A15 V3Pt, uniaxial strain ∥ [110]: +0.75%; CHGNet 0.3.0 (machine-learned potential) (remark: without LO-TO splitting); ω_max(Γ) 171 1/cm
Li4AgAu3Se4 (space group C2/m, no. 12), cell parameters taken from Li4AgAu3S4; HSE06 (remark: without LO-TO splitting); ω_max(Γ) 444 1/cm
TiPtAl5 (space group P4/mmm, no. 123); PBEsol (remark: without LO-TO splitting); ω_max(Γ) 347 1/cm
CsLiZnF6 (space group P312, no. 149), cell parameters taken from CsLiHgF6; HSE06 (remark: without LO-TO splitting); ω_max(Γ) 445 1/cm